## 4H-SiC (P63mc), vanadium (V, which isn't a vacancy) on Si's site next to a vacancy of C, 4H polytype, charge -2, spin 1/2, on the hexagonal site of C and the quasi-cubic site of Si, about Cs symmetry, nucleus: C with 3 Si at 1.84 to 1.86 Å and 1 V at 2.26 Å, 2.26 Å from the atom with the most spin
r2SCAN on HSE06 geometries results
remark: in a test radical the isotropic part was over 25% off the all-electron value
isotropic ¹³C hyperfine coupling a: -12.9 MHz
axial ¹³C hyperfine coupling b (A∥ = a + 2b): 0.73 MHz